First-principles data

We ran DFT-PBEsol on Al1 N5 Sc3 Y1 in Cm and found that its average distance from Sc to its 6 nearest neighbors is 2.241 Å and its average distance from Al to its 6 nearest neighbors is 2.189 Å.